Calculations on ScTa2Ga4 (I4/mmm) (-0.75% biaxial strain in the (001) plane) with HSE06 yield a volume of 17.0 Å³/atom.
With r2SCAN, we obtain for TlPdY (P6̄2m) a lattice constant a of 7.735 Å, a lattice constant c of 3.862 Å, a density of 9.950 g/cm³ and a mean distance to the nearest neighbour of 2.905 Å. Experiment gives TlPdY (P-62m) a = 7.748, c = 3.751 Å (Fe2P type).